formula  space group  system  expt.  theory  remark  result
Al₂NiIr₂MnNb₂  P4̄m2, No. 115  -  -  PBEsol  -  bulk modulus 235 GPa
Al₅In₂P₆As  R3m, No. 160  -  -  PET-OMAD-S (machine-learned potential)  -  lowest optical phonon at the zone centre (negative if imaginary) 35.14 cm⁻¹
Rh2Pt3Cu2  R3m  at 4 GPa  -  PBEsol  -  density of states within about 0.2 eV of the Fermi level 1.232 states/eV per atom
InCu₂Y₂  P4/mbm, No. 127  -  -  optB88-vdW  -  density of states within about 0.2 eV of the Fermi level 0.809 states/eV per atom
Ag₃Pd₃CaSr₂Ba₃  C2, No. 5  (100) biaxial strain, ε = -1%  -  r2SCAN  -  longest distance from Ca to its first shell of neighbours 3.480 Å; strain normal to the (100) plane 0.737 %
Mo₂Ta₂S₇Te  P3m1, No. 156  ε_[11̄00] = +1%, uniaxial  -  r2SCAN+D3(BJ)  -  lattice constant a 3.313 Å; lattice constant c 24.95 Å; density 6.381 g/cm³; mean distance to the nearest neighbour 2.463 Å; shortest distance from Mo to its first shell of neighbours 2.405 Å; longest distance from Mo to its first shell of neighbours 2.708 Å
lithium trisilicate (Li₂Si₃O₇)  Pbcm, No. 57  ε_[100] = +1.6%, uniaxial  -  HSE06  -  calculated band gap 7.14 eV
GaCdAg₆  P4/mmm, No. 123  using the Ag₆ZnGa cell parameters  -  PBEsol  -  bulk modulus 137 GPa
NaCsTeSe  P3m1, No. 156  -  -  HSE06  -  electron effective mass 0.38 m_e
Ni₃Co₄Ir  C2/m, No. 12  -  -  SevenNet-l3i5 (machine-learned potential)  -  shear modulus (Hill average) 94.80 GPa; Young's modulus (Hill average) 249.8 GPa; Poisson's ratio (Hill average) 0.318; longitudinal speed of sound in a polycrystal 5.640 km/s; transverse speed of sound in a polycrystal 2.915 km/s; elastic Debye temperature 433.8 K
PbPd₅P  P4/mmm, No. 123  -  -  PET-OMAD-S (machine-learned potential)  -  shear modulus (Hill average) 46.34 GPa; Young's modulus (Hill average) 126.6 GPa; elastic constant C11 216.5 GPa; elastic constant C12 161.7 GPa; elastic constant C13 113.0 GPa; elastic constant C33 217.8 GPa
A-lanthanum(III) oxide  -  ε_[112̄0] = +1%, uniaxial  unstrained La2O3 (P-3m1): static permittivity = 30 (approximate value)  PBEsol  -  static dielectric constant 26.5
cinnabar-type HgSe  P3221  +2.4% shear strain between [11-20] and [1-100]  unstrained HgSe (F-43m): band gap = 0.0 eV (zero-gap material)  HSE06+D3(BJ)  -  calculated band gap 1.43 eV
Ti4Fe  I4/m  -  -  EAM (force field)  -  lowest optical phonon at the zone centre (negative if imaginary) 140.1 cm⁻¹
TiP2O6F2  P-3  -  -  vdW-DF-C09  doubtful  hole mass (harmonic mean over directions) 4.066 m_e
ZnHg₃Cd₂S₆  Cm, No. 8  external pressure of 8 GPa  -  SOGGA11-X  -  calculated smallest direct gap 3.336 eV
BiKSSe  R3m, No. 160  R3m ordered phase, 50% dissimilar pairs  -  r2SCAN  -  volume 28.9 Å³/atom
WV₄C₄O  R3̄m, No. 166  -  -  HSEsol  -  calculated band gap 0.00 eV
WSnO₅  C2, No. 5  ε_[010] = +1%, uniaxial  -  HSE06  -  calculated band gap 3.82 eV
Mn₂Nb₅Ta₅  Pmm2, No. 25  Pmm2 ordered phase, 52% dissimilar pairs  -  OFR2  -  density of states within about 0.4 eV of the Fermi level 1.028 states/eV per atom
Al₂Ga₃V₃  Pmmm, No. 47  -  -  r2SCAN+SOC  -  density of states within about 0.2 eV of the Fermi level 0.672 states/eV per atom
CdMoSr₂O₆  Fm3̄m, No. 225  -  -  PBEsol  -  bulk modulus 137 GPa
BaAgCuBi2  P4/nmm  -  -  PET-MAD-S 1.6 (machine-learned potential)  -  formation energy -0.46 eV/atom
AlGa₄CuTe₈  P4̄2m, No. 111  -  -  PBEsol  -  lattice constant a 5.893 Å; lattice constant c 11.84 Å; density 5.617 g/cm³; mean distance to the nearest neighbour 2.602 Å